Relaxed structures from a DFT study of Cu on Ga's site in Ga3AlP4 (P-43m)

They can include metastable forms and reference structures, such as a clean host or a free molecule. Learned potentials proposed many of the starting structures, and made any amorphous part.

A periodic cell (Al6CuGa17P24), relaxed in DD-RSH-CAM with forces of up to 0.18 eV/Å left:
48
Lattice="-5.4595 -5.4595 5.4595 -5.4595 5.4595 5.4595 -5.4595 0 -10.9189" pbc="T T T"
P -6.803 -1.342 -9.56
Ga -8.164 0.029 -8.195
P -9.543 -1.352 -6.816
P -6.853 1.365 -6.735
Al -10.894 -5.43 -5.461
Ga -8.166 -2.751 -5.484
Al -5.434 0.005 -5.448
Ga -8.224 2.748 -5.43
P -9.556 -4.048 -4.116
P -6.818 -1.367 -4.111
P -9.588 1.341 -4.092
P -4.088 1.355 -4.076
Cu -10.916 -2.723 -2.742
Ga -5.452 -2.726 -2.722
Ga -8.21 -0.033 -2.748
Ga -2.715 -0.01 -2.723
Ga -10.922 2.736 -2.727
Ga -5.477 2.726 -2.741
P -4.095 -1.36 -1.354
P -12.269 1.343 -1.387
P -6.835 1.34 -1.367
P -9.553 4.112 -1.374
P -9.527 -1.372 -1.277
Ga -8.156 -2.751 0.037
Al -10.93 -0.003 0.009
Al -5.458 -0.002 0.004
Ga -8.194 2.734 -0.015
P -12.297 -1.354 1.372
P -6.804 -1.36 1.381
P -9.559 1.368 1.355
P -4.098 1.365 1.352
P -6.814 4.09 1.352
Ga -5.434 -2.731 2.737
Ga -13.669 0.041 2.7
Ga -8.195 0.002 2.728
Ga -5.455 2.73 2.729
P -6.815 -4.092 4.094
P -9.575 -1.366 4.08
P -12.275 1.36 4.096
P -6.821 1.365 4.09
Ga -8.196 -2.718 5.437
Al -10.914 0.001 5.455
Al -5.489 -0.018 5.455
Ga -8.179 2.735 5.466
P -6.816 -1.407 6.797
P -9.549 1.358 6.821
Ga -8.163 -0.034 8.15
P -9.56 -1.353 9.549

A periodic cell (Al6CuGa17P24, charge +1, net moment 1 μB), relaxed in DD-RSH-CAM with forces of up to 0.18 eV/Å left:
48
Lattice="-5.4595 -5.4595 5.4595 -5.4595 5.4595 5.4595 -5.4595 0 -10.9189" pbc="T T T"
P -6.81 -1.337 -9.559
P -9.546 -1.355 -6.829
P -6.886 1.392 -6.766
P -9.572 4.115 -6.802
Ga -8.151 -2.712 -5.495
Al -10.901 -0.021 -5.45
Al -5.425 0.029 -5.464
Al -10.923 -5.414 -5.448
Ga -8.236 2.765 -5.413
P -9.531 -4.025 -4.107
P -12.274 -1.409 -4.08
P -6.808 -1.351 -4.116
P -9.582 1.353 -4.078
Ga -8.193 -0.017 -2.755
Cu -10.929 -2.837 -2.715
Ga -13.639 -0.016 -2.706
Ga -2.723 -0.009 -2.73
Ga -5.467 2.727 -2.726
Ga -10.922 2.753 -2.724
P -9.566 -1.408 -1.374
P -4.086 -1.368 -1.359
P -6.835 1.346 -1.37
P -12.263 1.357 -1.374
P -9.553 4.123 -1.371
Ga -8.172 -2.758 0.007
Al -10.935 -0.018 -0.013
Al -5.462 -0.005 -0.014
Ga -8.189 2.733 -0.015
P -9.547 1.345 1.338
P -9.55 -4.093 1.374
P -6.818 -1.355 1.352
P -12.289 -1.347 1.372
P -4.114 1.365 1.351
P -6.821 4.088 1.361
Ga -5.451 -2.733 2.716
Ga -13.646 0.041 2.742
Ga -8.187 -0.003 2.728
Ga -2.728 0.025 2.698
Ga -10.897 2.728 2.718
Ga -5.465 2.729 2.741
P -6.816 -4.093 4.088
P -9.557 -1.359 4.101
P -6.819 1.343 4.113
P -12.255 1.369 4.103
Ga -8.195 -2.758 5.444
Al -10.912 -0.005 5.469
Ga -8.176 2.73 5.467
P -9.537 1.35 6.824

A periodic cell (Al6CuGa17P24, charge +1, net moment 3 μB), relaxed in DD-RSH-CAM:
48
Lattice="-5.4595 -5.4595 5.4595 -5.4595 5.4595 5.4595 -5.4595 0 -10.9189" pbc="T T T"
P -6.824 1.362 -6.827
Ga -8.189 -2.707 -5.46
Al -10.899 0.003 -5.458
Al -5.432 0.007 -5.468
Ga -8.187 2.75 -5.457
P -9.563 -4.083 -4.077
P -12.279 -1.362 -4.091
P -6.815 -1.352 -4.109
P -9.556 1.364 -4.101
P -4.099 1.366 -4.099
Ga -8.179 0.008 -2.754
Cu -10.916 -2.737 -2.727
Ga -13.652 0.006 -2.706
Ga -2.728 -0.001 -2.733
Ga -10.918 2.739 -2.729
Ga -5.453 2.728 -2.721
P -9.553 -1.36 -1.369
P -4.094 -1.363 -1.368
P -12.28 1.367 -1.356
P -6.819 1.356 -1.361
P -9.55 4.091 -1.354
P -15.021 -1.35 -1.346
Ga -8.183 -2.749 -0.004
Al -10.935 0.003 0
Al -5.454 -0.003 -0.008
Al -0.026 0.01 0.013
Ga -8.18 2.722 0.003
P -6.817 -1.359 1.349
P -12.276 -1.357 1.366
P -9.546 1.349 1.357
P -4.102 1.361 1.364
P -6.819 4.096 1.366
Ga -5.458 -2.735 2.722
Ga -8.183 -0.011 2.728
Ga -2.725 -0.002 2.706
Ga -10.911 2.726 2.721
Ga -5.463 2.729 2.736
Ga -13.651 0 2.754
P -6.817 -4.096 4.096
P -9.554 -1.356 4.107
P -4.101 -1.357 4.097
P -12.268 1.361 4.095
P -6.822 1.35 4.103
Ga -8.188 -2.748 5.458
Al -10.92 -0.005 5.465
Ga -8.194 2.72 5.453
P -9.555 1.353 6.818
P -6.826 4.09 6.815

A periodic cell (Al6CuGa17P24, atomic moments summing to 1.2 μB), relaxed in r2SCAN with forces of up to 0.20 eV/Å left:
48
Lattice="-5.4595 -5.4595 5.4595 -5.4595 5.4595 5.4595 -5.4595 0 -10.9189" pbc="T T T"
P -6.817 -1.331 -9.545
Ga -8.177 0.03 -8.164
P -9.553 -1.369 -6.821
P -6.84 1.468 -6.841
Ga -8.162 -2.742 -5.487
Al -5.473 0.055 -5.494
Al -10.893 -5.413 -5.427
Al -10.907 -0.036 -5.425
Ga -8.213 2.719 -5.435
P -9.531 -4.005 -4.088
P -6.815 -1.353 -4.12
P -9.57 1.358 -4.075
P -12.252 -1.424 -4.03
Cu -10.918 -2.845 -2.752
Ga -13.637 -0.022 -2.718
Ga -8.205 -0.033 -2.738
Ga -2.722 0.009 -2.729
Ga -10.923 2.738 -2.731
Ga -5.471 2.722 -2.729
P -9.592 -1.428 -1.419
P -4.079 -1.373 -1.371
P -6.838 1.347 -1.369
P -12.26 1.355 -1.378
P -9.562 4.125 -1.377
P -15.016 -1.352 -1.338
Ga -8.199 -2.737 -0.021
Al -10.914 -0.036 -0.029
Al -5.452 -0.003 -0.008
Ga -8.194 2.739 -0.016
P -6.829 -1.359 1.349
P -9.543 1.347 1.347
P -9.555 -4.089 1.363
P -12.287 -1.361 1.363
P -4.096 1.357 1.366
P -6.824 4.087 1.373
Ga -5.469 -2.729 2.73
Ga -13.655 0.033 2.71
Ga -8.186 -0.009 2.736
Ga -10.91 2.731 2.71
Ga -5.443 2.731 2.741
P -6.821 -4.087 4.113
P -9.562 -1.366 4.105
P -12.271 1.37 4.088
P -6.813 1.352 4.111
Ga -8.185 -2.732 5.48
Al -10.922 0.006 5.47
Ga -8.173 2.732 5.475
P -9.546 1.364 6.837
